{"compound": "C₂₀H₁₀N₄S₂", "space_group": "P1̄", "system": "P = 2 GPa", "method": "r²SCAN+rVV10", "calculated smallest direct gap [eV]": 0.924}
{"compound": "CuAl₆", "space_group": "I4/mmm", "method": "r2SCAN", "cell volume per atom [Å3/atom]": 15}
{"compound": "Ca₆Y₂O", "space_group": "Fm3̄m", "method": "r2SCAN", "density of states N(E) averaged over approximately EF ± 0.2 eV [states/eV per atom]": 1.213}
{"compound": "C2I4O2Pt2", "space_group": "C2/c", "system": "at 2 GPa", "method": "HSE06+D3", "cell parameter a [angstrom]": 10.11, "lattice parameter b [angstrom]": 8.797, "lattice constant c [angstrom]": 12.39, "mass density [g/cc]": 6.142, "mean NN distance [angstrom]": 1.868, "minimum distance from C to its nearest neighbors [angstrom]": 1.137}
{"compound": "LiAg₂SbSe₄", "space_group": "I4̄", "method": "PET-MAD-S 1.6 (machine-learned potential)", "bulk modulus B [GPa]": 37}
{"compound": "Ne (neon)", "space_group": "Fm3̄m", "method": "HSE06+D3", "average electron effective mass [m0]": 0.77, "experimental value": "Ne (solid, Fm-3m): electron mass = 0.5 m_e (from Wannier series of methyl iodide impurity, impurity absorption spectra)"}
{"compound": "Mo2CoGe", "space_group": "F-43m", "system": "on the lattice of Fe2CoGe", "method": "LDA", "density of states N(E) averaged over approximately EF ± 0.2 eV [states/eV per atom]": 0.847, "average Fermi velocity [10⁵ m/s]": 2.664, "highest spin moment of any atom [μB]": 0.000}
{"compound": "MgZrPd₂", "space_group": "I4̄m2", "method": "r2SCAN", "calculated band gap Eg [eV]": 0.0}